Simulation summary

compound, space group, case, theory, theoretical band gap [eV]
palladium platinum germanide (PdPt₅Ge₃), Amm2, +3.6% shear strain between [100] and [001], revPBE, 0.00
Ge₂Si, C2/m, -, PBE, 0.51